Computed values

Sr4PbSe5 [I4/m, No. 87] by SevenNet-l3i5 (machine-learned potential) -> B0 41 GPa
CsAuS2 [P4/mbm, No. 127] by PET-MAD-S 1.6 (machine-learned potential) -> B0 28 GPa
Zr4PtGa [I422] by PET-OMat-S (machine-learned potential) -> B0 109 GPa
La4InTe3 [I4/mmm] by MACE-MPA-0 (machine-learned potential) -> B0 48 GPa
ZrHf2SeS5 [Cm, No. 8] by SevenNet-0+D3(BJ) (machine-learned potential) -> B0 43 GPa
K2SnSeTe [P2_1/m, No. 11] by DFT-PBEsol -> B0 15 GPa
BaSrIrBiO6 [P1, No. 1] by DFT-PBEsol -> B0 129 GPa
IrNi2AgO6 [R3, No. 146] by MACE-MPA-0 (machine-learned potential) -> B0 145 GPa
Hf2Ni2Au [P4/mbm, No. 127] by PET-OMat-S (machine-learned potential) -> B0 162 GPa
CdZnHg2Se3Te [Cm, No. 8] by PET-OMAD-S (machine-learned potential) -> B0 49 GPa
FeCo2Ni2 [I4mm] by DFT (r2SCAN) -> B0 208 GPa
Ca2WSeO8 [P2/c, No. 13] by PET-OMat-S (machine-learned potential) -> B0 74 GPa